Simulation summary

Calculations on the reaction [C4H12NSi]* + Mo(cht)(CO)3 → [C4H12NSi]Mo(cht)(CO)2* + CO (Mo(cht)(CO)3 = tricarbonyl(cycloheptatriene)molybdenum) at a full inhibitor layer of bis(dimethylamino)dimethylsilane (bound by SiMe2(NMe2)2 + H* → SiC4H12N* + C2H7N; 2.1 per nm²) on amorphous SiO2 surface with an OH density of 4.1 nm⁻² (1.45 nm² cell, gas at 10 Pa) with transition-state theory on optB88-vdW//r²SCAN+rVV10 (remark: not checked against measurements; from a constrained structure, not a true saddle; one patch of a glass that a learned potential made; the reference layer relaxed to a lower form; the slab has a lower form; with estimated vibrations) yield a Arrhenius activation energy of the reaction from the adsorbed state (250 °C) of 1.61 eV, a log10 of the rate constant of the reaction from the adsorbed state in s⁻¹ (250 °C) of -3.0, a log10 of the reverse rate constant in s⁻¹ (250 °C) of 10.0 and a log10 of the reaction probability per collision (250 °C) of -11.5. Calculations on one impact of a neutral 14.3 eV Xe atom on bare Pt(111) (incident at 45° from the normal, on a line that passes 0.89 Å from Pt at the top and 1.11 Å from Pt at the top, slab at 0 K, depths below the host's highest atom, negative above it) with r²SCAN molecular dynamics (remark: one trajectory, not a mean) yield a gain in potential energy (at 87.8 fs) of 6.78 eV, a gain in potential energy (at 95.7 fs) of 4.10 eV, a gain in potential energy (at 140.4 fs) of 3.79 eV, a gain in potential energy (at 182.4 fs) of 4.65 eV, a gain in potential energy (at 203.4 fs) of 4.19 eV and a gain in potential energy (at 245.5 fs) of 4.46 eV. Calculations on the aqueous cleavage of the Si-N bond of Si(SiH3)(NH2)2-NHSiH3 (a cluster model of silicon-rich nitride) by HF2⁻ (3 further explicit waters, etchant at 1 mol/L, associative path) with LC-ωPBE-D3(BJ)/SMD//B3LYP-D4 (remark: this method missed its lab check) yield a Gibbs energy of the third intermediate relative to the separated reactants (adduct, 25 °C) of 29.0 kJ/mol, a Gibbs energy of the fourth transition state relative to the separated reactants (H transfer, 25 °C) of 38.8 kJ/mol, a Gibbs energy of the fourth intermediate relative to the separated reactants (adduct, 25 °C) of 41.4 kJ/mol, a Gibbs energy of the fifth transition state relative to the separated reactants (Si-N breaks, 25 °C) of 49.1 kJ/mol and a Gibbs energy of the product complex relative to the separated reactants (25 °C) of -37.7 kJ/mol. Calculations on silicon at the Σ5 [001](210) symmetrical tilt grain boundary in fcc iridium (substituting for Ir, 6.05 solute atoms per nm²) with PBEsol + SOC + Landauer transport (remark: the same calculation in r2SCAN missed its lab check on pure metals' clean boundaries; the solute changed the boundary's structure; may not be converged) yield a specific resistance added to the clean boundary's of 0.422 fΩ m², a specific resistance of 0.919 fΩ m², a mean electron reflection probability of 64.3 % and a Landauer conductance per area of 0.6995 ×10¹⁵ S/m². Calculations on polar orthorhombic (Pca21) HfO2 (clamped to the polar phase's (111) plane at -2% biaxial strain, in its own lowest orientation) with LDA (remark: not checked against measurements) yield a shortest edge of the pseudocubic cell of 4.941 Å, a middle edge of the pseudocubic cell of 4.965 Å and a longest edge of the pseudocubic cell of 5.136 Å. Calculations on the gas-phase abstraction reaction of MoO2Cl2 with CH3 to give MoO2Cl and CH3Cl with transition-state theory with Eckart tunneling on CCSD(T)//ωB97X-D3(BJ) (remark: not checked against measurements; its basis overbinds saddles with such heavy atoms, so the barrier is probably too low) yield a log10 of the rate constant in cm³ molecule⁻¹ s⁻¹ (100 °C, high-pressure limit) of -22.9, a log10 of the rate constant in cm³ molecule⁻¹ s⁻¹ (200 °C, high-pressure limit) of -20.8, a log10 of the rate constant in cm³ molecule⁻¹ s⁻¹ (300 °C, high-pressure limit) of -19.4 and a log10 of the rate constant in cm³ molecule⁻¹ s⁻¹ (400 °C, high-pressure limit) of -18.5. With r²SCAN with HSE06 band edges, we obtain for Cu_i in alpha-aluminum trifluoride in R-3c (remark: a lower state may be missing) a highest stable charge of 2 e and a lowest stable charge of -1 e. With transition-state theory on optB88-vdW//r²SCAN+rVV10, we obtain for the reaction [C6H5N]H* + AlMe2(OiPr) → [C6H5N]AlMe(OiPr)* + CH4 (AlMe2(OiPr) = isopropoxodimethylaluminium) at a full inhibitor layer of aniline (bound by aniline + OH* → C6H6N* + H2O; 4.5 per nm²), less one molecule per cell, on amorphous Al2O3 with 7.2 OH per nm² (1.11 nm² cell, gas at 10 Pa) (remark: not checked against measurements; one patch of a glass that a learned potential made; the slab has a lower form; with estimated vibrations) a log10 of the rate constant of the reaction from the adsorbed state in s⁻¹ (250 °C) of 3.6.